DFT results

According to HSE06 (relaxed in HSE06), V_O in a-In-Ga-Zn-O (In:Ga:Zn = 1:3:2) (mean over sites, Fermi level at the conduction band minimum, against ½O2) (remark: a learned potential made the glass; not checked against measurements) has an E^f (q = +2) of 4.28 eV and an E^f (q = 0) of 3.63 eV. At the HISS level, self-trapped holes (a peroxide at charge +2) in amorphous In-Zn oxide (In:Zn = 1:3) (mean over sites at the top of the valence band, Fermi level at the conduction band minimum, against the perfect film) (remark: a learned potential made the glass; not checked against measurements, and a related check on crystals missed) shows an E^f (q = +2) of 3.43 eV.